Computed values

Q: What does GGA-PBEsol give for the (110) surface of SnSiO4 [I41/amd] (11.6 Å film)?
A: The VBM depth below vacuum is 7.93 eV.